compound  symmetry  system  theory  remark  result
tetragonal MgSc₃Ru₂  P4/mmm, no. 123  -  DFT-r2SCAN  -  a-axis length 3.236 angstrom; c-axis length 10.83 angstrom; theoretical density 5.289 g/cm³; mean nearest-neighbour distance 2.811 angstrom; shortest nearest-neighbor distance 2.703 angstrom
rhombohedral YSc₄CuS₈  R3m, no. 160  substitutional P impurity at the S site (next to 1 Cu and 3 Sc), 1 in every 16 substituted  DFT-r2SCAN  -  a-axis length 7.495 angstrom; c-axis length 18.89 angstrom; avg. dopant–NN distance (4 neighbors) 2.541 angstrom; relative change in volume per atom 0.193 %
stannite Cu₂CdSnSe₄  -  substitutional As impurity at the Se site, 1 in every 16 substituted  DFT-r2SCAN  -  a-axis length 5.830 angstrom; c-axis length 11.53 angstrom; avg. dopant–NN distance (4 neighbors) 2.467 angstrom; relative change in volume per atom -0.247 %
ZrSc15Pt8Zn4  R3m  -  DFT-r2SCAN  -  a-axis length 9.236 angstrom; c-axis length 22.44 angstrom
A-site-ordered perovskite EuCu₃Mn₄O₁₂  -  substitutional Fe impurity at the Mn site, 1 in every 8 substituted  DFT-PBEsol  not the ground state  a-axis length 7.173 angstrom; avg. dopant–NN distance (6 neighbors) 1.896 angstrom; relative change in volume per atom -0.567 %
Sc2HfIn3  P4/mmm  -  DFT-r2SCAN  -  a-axis length 3.176 angstrom; c-axis length 13.00 angstrom; theoretical density 7.761 g/cm³; mean nearest-neighbour distance 3.119 angstrom; shortest nearest-neighbor distance 3.116 angstrom
trigonal NbSn₄S₈Se₂  P3̄m1, no. 164  substitutional Br impurity at the Se site, 1 in every 6 substituted  r²SCAN+D3(BJ)  -  a-axis length 3.652 angstrom; c-axis length 29.95 angstrom; avg. dopant–NN distance (3 neighbors) 2.860 angstrom; relative change in volume per atom 0.680 %
tetragonal Sc₂Ir₅P₂  P4/mmm, no. 123  -  DFT-r2SCAN  -  a-axis length 4.005 angstrom; c-axis length 8.435 angstrom